amorphous SiO2 with 4.1 OH per nm², tetrakis(dimethylamido)hafnium adsorbed on a full inhibitor layer of methanesulfonic acid (bound by MeSO3H + OH* → CH3SO3* + H2O; 3.4 per nm²), less one molecule per cell,, 1.45 nm² cell, gas at 10 Pa by transition-state theory on rev-vdW-DF2//r²SCAN+rVV10 (remark: not checked against measurements; one patch of a glass that a learned potential made; the slab has a lower form; with estimated vibrations) -> log10(equilibrium coverage) of the molecularly adsorbed species at 250 °C, as a fraction of sites and with reactions neglected -13.6